{"compound": "cesium manganese tin chloride (Cs4Mn3SnCl12)", "space_group": "Im-3m, No. 229", "method": "r2SCAN+U+rVV10", "E_form [eV/atom]": -1.9}
{"compound": "Y4GeBiTe2", "space_group": "P2/m, No. 10", "method": "r2SCAN+rVV10", "elastic stiffness constant C11 [GPa]": 112, "elastic stiffness constant C12 [GPa]": 32.3, "elastic stiffness constant C13 [GPa]": 44.3, "elastic stiffness constant C22 [GPa]": 120, "elastic stiffness constant C23 [GPa]": 46.7, "elastic stiffness constant C33 [GPa]": 105}
{"compound": "Y6Si2Bi", "space_group": "Immm, No. 71", "method": "r2SCAN", "E_form [eV/atom]": -0.7}
{"compound": "WNiYbNaO6", "space_group": "P21, No. 4", "method": "r2SCAN+U", "hole mass 5° off the ab-plane normal [m_0]": 3.8, "m*_h,b [m_0]": 10, "hole effective mass at 5 degrees from the crystallographic a direction [m_0]": 14}
{"compound": "β-Cu4Ti", "method": "r2SCAN", "avg. Bader vol. (Ti) [Å^3]": 9.7, "avg. Bader vol. (Cu) [Å^3]": 13.0}
{"compound": "rubidium manganese iron chloride (Rb2MnFeCl6)", "space_group": "Immm, No. 71", "method": "r2SCAN+U+rVV10", "absolute value of the nuclear quadrupole coupling constant of manganese [MHz]": 5.39, "highest-frequency Mn NQR line [MHz]": 1.62, "electric field gradient V_zz at Fe [×10²¹ V/m²]": 20.2, "asymmetry parameter η of the Fe EFG tensor": 0.07}
{"compound": "La-Rh-Ir-Pt compound La6Rh2IrPt", "space_group": "R3, No. 146", "method": "r2SCAN", "Fermi-level DOS including spin-orbit effects [per eV per atom]": 0.67, "cohesive energy with SOC [eV/atom]": 5.27}
{"compound": "Y2Ta4Al3N3", "space_group": "C2/c", "method": "r2SCAN", "plasma frequency [eV]": 2.46, "RMS Fermi velocity [×10⁵ m/s]": 2.87, "ρ_0λ product [×10⁻¹⁶ Ω m²]": 25.1, "lowest plasma frequency ω_p [eV]": 2.28, "maximum plasma frequency [eV]": 2.67, "ρλ product along the best axis [×10⁻¹⁶ Ω m²]": 22.0}
{"compound": "RaCe2MnS5", "space_group": "I4/mcm", "method": "r2SCAN", "m_e* (∥ ab) [m_0]": 1.0, "electron mass parallel to the c-axis [m_0]": 2.2}
{"compound": "MgHfNb2N4", "space_group": "P2/m", "method": "HSE06", "computed bandgap energy [eV]": 0.0}
{"compound": "Ti-Mn-Cu-Al compound TiMnCu4Al2", "space_group": "P4/mmm, No. 123", "method": "r2SCAN", "shortest Cu–Al distance [Å]": 2.58, "shortest Mn–Cu distance [Å]": 2.58, "shortest Ti–Cu distance [Å]": 2.58}
{"compound": "Ba8Mg2In", "space_group": "Immm", "method": "r2SCAN", "net magnetization [μB per atom]": 0.3}
{"compound": "cesium zinc vanadium oxide (Cs2Zn4V4O15)", "space_group": "C2/c, No. 15", "method": "r2SCAN", "electron density-of-states effective mass [m_0]": 15, "N_c at room temperature [per cm³]": 1.5e+21, "energy offset of the second conduction band from the first [eV]": 0.00, "hole effective mass [m_0]": 10, "DOS effective mass m*_DOS (holes) [m_0]": 12, "N_v at room temperature [per cm³]": 9.9e+20}
{"compound": "ordered CaSe0.25S0.75", "space_group": "P4/mmm, No. 123", "method": "r2SCAN", "bulk modulus B [GPa]": 59}
{"compound": "potassium cerium actinium sulfide (K3Ce2AcS6)", "space_group": "C2/m, No. 12", "method": "r2SCAN+rVV10", "electric field gradient V_zz at Ac [×10²¹ V/m²]": 17.1, "asymmetry parameter η of the Ac EFG tensor": 0.03}
{"compound": "C13H19NO3", "space_group": "P-1, No. 2", "method": "r2SCAN+rVV10 shifted to the HSE06 gap", "n (λ = 589 nm, E at 16° to c)": 1.56, "index of refraction at 28° to the a-axis for a wavelength of 589 nm": 1.83, "index of refraction at 589 nm for light polarized almost perpendicular to the ac-plane": 1.93}
{"compound": "cobalt germanide (CoGe2)", "space_group": "C2/m, No. 12", "method": "r2SCAN", "CIELAB lightness L*": 77, "CIELAB a*": 0.00, "CIELAB yellow-blue coordinate b*": 2, "C*_ab": 2}
{"compound": "Cu3Ag5HP4O16", "space_group": "C2/c, No. 15", "method": "HSE06", "largest unsigned sphere-projected magnetic moment among copper sites [μB]": 0.78}
{"compound": "La-Zn-Ga compound LaZnGa2", "space_group": "Pnma, No. 62", "method": "r2SCAN", "plasma frequency [eV]": 2.86, "RMS Fermi velocity [×10⁵ m/s]": 4.34, "ρ_0λ product [×10⁻¹⁶ Ω m²]": 28.0, "lowest plasma frequency ω_p [eV]": 2.34, "maximum plasma frequency [eV]": 3.11, "ρλ product along the best axis [×10⁻¹⁶ Ω m²]": 24.1}
{"compound": "W2RhPt6", "space_group": "C2/m", "method": "r2SCAN", "avg. Bader vol. (W) [Å^3]": 13.0, "avg. Bader vol. (Rh) [Å^3]": 14.3, "avg. Bader vol. (Pt) [Å^3]": 15.9}
{"compound": "RbTiI3", "space_group": "P1", "method": "r2SCAN+U+rVV10", "Rb 4p orbital occupancy per atom": 6.0, "occupied Rb 4p band center relative to the valence band maximum [eV]": -11.49, "Ti 3d orbital occupancy per atom": 2.7, "occupied Ti 3d band center relative to the valence band maximum [eV]": -1.16, "I 5p orbital occupancy per atom": 5.5, "occupied I 5p band center relative to the valence band maximum [eV]": -2.76}
{"compound": "Ti-Ta-Co compound Ti6TaCo5", "space_group": "Immm, No. 71", "method": "r2SCAN", "net magnetization [μB per atom]": 0.2}
{"compound": "ZnSrOSe", "space_group": "P212121, No. 19", "method": "HSE06", "computed bandgap energy [eV]": 3.4}
{"compound": "thallium barium thorium selenide (Tl2BaThSe4)", "space_group": "P2/m, No. 10", "method": "r2SCAN+rVV10 shifted to the HSE06 gap", "index of refraction at 35° to the a-axis for a wavelength of 589 nm": 2.85, "n (E ∥ b, λ = 589 nm)": 2.91, "n (λ = 589 nm, E at 16° to c)": 3.04}